{"formula": "CoInO3", "sg": "R3c", "case": "no spin", "xc": "GGA-PBE", "volume [Å³ per atom]": 10.5}
{"formula": "Ni₂TaAl", "sg": "Fm3̄m", "xc": "r²SCAN", "density [g/cm³]": 10.34, "cohesive energy [eV/atom]": 5.69, "states at Fermi level [per eV per atom]": 0.51}